Simulation summary

* MgO in #156, strained +2.4% in shear between [1-100] and [11-20]: HSE06+BSE refractive index at 589 nm including excitonic effects 1.792 [measured: unstrained MgO (Fm-3m): refractive index 1.7 (approximate)]